crystal & theory & bulk modulus [GPa] & lab value \\
\hline
MgSiO$_3$ post-perovskite & PET-OMAD-S (machine-learned potential) & 211 & bulk modulus = 205.4 GPa (post-perovskite, zero-pressure value from equation-of-state fit to high-pressure data, laser-heated diamond anvil cell) \\